* NiO₉P₃ (space group Pbcm): r2SCAN+U nearest neighbours (P–O) 1.48 Å, nearest neighbours (Ni–O) 1.87 Å